Computed values

lead metatantalate (PbTa2O6) in C2/m / DFT (PBEsol) / static k value: 26 [observed: PbTa2O6 (orthorhombic): static permittivity = 300 (ceramic, 298 K, small-signal, approximate)]
Rb2CaPbO4 in P2/m / DFT (PBEsol) (remark: doubtful) / static k value: 14
S3 Sb1 Sc1 in R3c / DFT (PBEsol) / static k value: 46
ramsdellite titanium dioxide in Pnma / DFT (PBEsol) (remark: doubtful: two programs disagree under PBEsol) / static k value: 64 [observed: TiO2 (phase not stated): static permittivity = 100 (same at 1 MHz)]
KAg3HfSe4 in P-43m / GAM / static k value: 7
Ge1 I1 K1 O6 in P312, +1.2% [1-100] uniaxial strain / DFT (PBEsol) / static k value: 8
Sn3GeO8 in P-4m2, at 5 GPa / DFT (PBEsol) / static k value: 13
La3 P3 Se2 Sr3 Te1 in Cm / r2SCAN meta-GGA / static k value: 18